CsRbSe6 (P1) / HSE06 / mean distance from Rb to its 11 nearest neighbours: 3.890 Å